Computed values

Si6C3SnGe2 (Fmm2); HSE06 hybrid DFT; formation energy referenced to the Fmm2 phases of Si2CSn and Si2CGe -0.320 meV per atom
NaICl2 (C2/c), +1% biaxial strain in the (001) plane; MACE-MPA-0 (machine-learned potential); E_strain 0.313 meV per atom; avg. in-plane stress (+ = tension) 0.159 GPa
NaSe3 (Imm2); MS0; calculated bandgap energy 0.00 eV
Zr2InGa (P4/mmm); PET-OMat-S (machine-learned potential); bulk modulus B_0 96 GPa